{"compound": "monoclinic In3Al2N3P2(010) slab", "space_group": "Cm, no. 8", "system": "5.4 Å thick film", "method": "r2SCAN", "electron affinity [eV]": 4.27}
{"compound": "columbite titanium dioxide", "system": "Co substitutional on Ti, 6.25% Co doping", "method": "PBEsol", "net spin moment of the cell [μB]": 1, "largest spin moment on one atom [μB]": 0.662}
{"compound": "monoclinic PdNb2Se6", "space_group": "C2/m, no. 12", "system": "neutral antisite Pd on the Se sublattice (site 1 of 3), 45 atoms per supercell", "method": "r2SCAN+D3(BJ)", "mean outward shift of the defect site's first shell of neighbours [Å]": 0.035, "largest shift of a host atom [Å]": 0.084}
{"compound": "Ti12AgIn3", "space_group": "P4/mmm", "system": "Cd substituting for In (site 2 of 2), 1 in 6", "method": "vdW-DF-C09", "density of states within about 0.4 eV of the Fermi level [states/eV per atom]": 1.363}
{"compound": "trigonal Sn5Ge4Si3", "space_group": "P3m1, no. 156", "system": "Ga substitutional on Ge (next to 1 Ge and 3 Sn), 1 of 12 replaced", "method": "LDA", "theoretical gap between filled and empty levels [eV]": 0.000}
{"compound": "NbRh5In4", "space_group": "P4/mmm", "method": "r2SCAN", "density of states within about 0.2 eV of the Fermi level [states/eV per atom]": 0.538}
{"compound": "tetragonal Ba2AgZn7", "space_group": "P-4m2, no. 115", "system": "Au substitutional on Zn (site 3 of 5), 1 of 28 replaced", "method": "vdW-DF2", "density of states within about 0.4 eV of the Fermi level [states/eV per atom]": 0.620}
{"compound": "cubic Ag7Cu", "space_group": "Fm-3m, no. 225", "method": "HSE06", "density of states within about 0.4 eV of the Fermi level [states/eV per atom]": 0.226}
{"compound": "triclinic Gd2CuS2Te2O14", "space_group": "P-1, no. 2", "system": "neutral O monovacancy (site 3 of 7), 42 atoms per supercell", "method": "HSE06", "remark": "doubtful", "theoretical widest gap near the Fermi level [eV]": 3.637}
{"compound": "tetragonal RhNiCu4(110) slab", "space_group": "P4/mmm, no. 123", "system": "5.4 Å thick film", "method": "mBEEF", "remark": "doubtful", "work function [eV]": 4.75}
{"compound": "tetragonal W3Si4", "space_group": "I4/mmm, no. 139", "method": "PBEsol", "lowest optical phonon at the zone centre (negative if imaginary) [cm⁻¹]": 128.0}
{"compound": "Pd4Ag3", "space_group": "Immm", "method": "PBEsol", "volume [Å³ per atom]": 15.4}
{"compound": "trigonal Na2ThF6", "space_group": "P-31m, no. 162", "method": "HSE12+SOC", "remark": "doubtful", "hole mass (harmonic mean over directions) [m_e]": 6.359}
{"compound": "tetragonal CoPtNiAl3", "space_group": "P4/mmm, no. 123", "system": "Li substitutional on Ni, 1 of 8 replaced", "method": "r2SCAN+rVV10", "substitution energy [eV]": 1.05}
{"compound": "tetragonal Ti2VIr3", "space_group": "P4/mmm, no. 123", "method": "PET-OMAD-S (machine-learned potential)", "volume [Å³ per atom]": 14.2}
{"compound": "RbScTl2Cl6", "space_group": "R3", "system": "Zn substituting for Tl (site 1 of 2), 25% Zn", "method": "r2SCAN", "theoretical widest gap near the Fermi level [eV]": 2.050, "theoretical gap between filled and empty levels [eV]": 0.558}
{"compound": "Ti5AlSb2", "space_group": "I4/mcm", "system": "(101) surface, 11.5 Å film", "method": "HISS", "theoretical band gap [eV]": 0.00}
{"compound": "tetragonal Ba2SrInO", "space_group": "P4/mmm, no. 123", "system": "neutral In monovacancy, 40-atom supercell, referenced to the pure elements", "method": "r2SCAN+SOC", "remark": "doubtful", "formation energy [eV]": 1.84}
{"compound": "Hf2ZnSi", "system": "(010) slab, slab thickness of about 9 Å, surface indexed in the ordered cell", "method": "PBEsol", "lattice constant a [Å]": 5.297, "lattice constant b [Å]": 7.538, "mean distance to the nearest neighbour [Å]": 2.561, "height between the outermost atoms [Å]": 7.755}
{"compound": "Au3Cu2", "space_group": "I4/mmm", "method": "r2SCAN+D3(BJ)+SOC", "density of states within about 0.2 eV of the Fermi level [states/eV per atom]": 0.302}
{"compound": "monoclinic Sn2SiGe4C", "space_group": "Pm, no. 6", "method": "HSE06", "density of states within about 0.4 eV of the Fermi level [states/eV per atom]": 0.080}
{"compound": "tetragonal PdNiGe", "space_group": "P4/nmm, no. 129", "method": "TM", "density of states within about 0.4 eV of the Fermi level [states/eV per atom]": 0.224}
{"compound": "rhombohedral Ag5Cu4", "space_group": "R3, no. 146", "system": "Li substitutional on Ag (site 1 of 3), 1 of 20 replaced", "method": "r2SCAN+SOC", "density of states within about 0.4 eV of the Fermi level [states/eV per atom]": 0.274}
{"compound": "hexagonal Sr5Al6", "space_group": "P-6m2, no. 187", "system": "neutral Sr monovacancy (5-fold site), 33 atoms per supercell", "method": "PBEsol", "density of states within about 0.4 eV of the Fermi level [states/eV per atom]": 0.668}
{"compound": "Nb3S4", "space_group": "P63/m", "system": "Li substituting for Nb, 1 in 12", "method": "PBEsol", "density of states within about 0.4 eV of the Fermi level [states/eV per atom]": 0.405}
{"compound": "Li3PO4", "space_group": "I-42m", "method": "TASK", "remark": "doubtful", "hole mass (harmonic mean over directions) [m_e]": 7.287}
{"compound": "monoclinic LiCdI3", "space_group": "C2/m, no. 12", "method": "rev-vdW-DF2", "formation energy [eV per atom]": -1.08}
{"compound": "monoclinic LaBiO4", "space_group": "C2/c, no. 15", "method": "PBEsol", "mean electron effective mass [electron masses]": 0.37}
{"compound": "trigonal TaSnS2Se2", "space_group": "P-3m1, no. 164", "system": "neutral Ta monovacancy, 24-atom supercell, referenced to the pure elements", "method": "MACE-MPA-0 (machine-learned potential)", "remark": "doubtful: it includes the strain energy of another functional's geometry", "formation energy [eV]": 2.71}
{"compound": "tetragonal Ca2Au3InAl4", "space_group": "P-4m2, no. 115", "system": "neutral antisite In on the Au sublattice (5-fold site), 30-atom supercell, referenced to the pure elements", "method": "rMS-RPBEl", "remark": "doubtful: it includes the strain energy of another functional's geometry", "formation energy [eV]": 1.67}
{"compound": "VMoNbS6", "system": "sheet", "method": "HISS", "theoretical widest gap near the Fermi level [eV]": 1.182, "theoretical gap between filled and empty levels [eV]": 0.643}
{"compound": "Ta3W2", "space_group": "I4/mmm", "method": "r2SCAN", "density of states within about 0.4 eV of the Fermi level [states/eV per atom]": 0.892}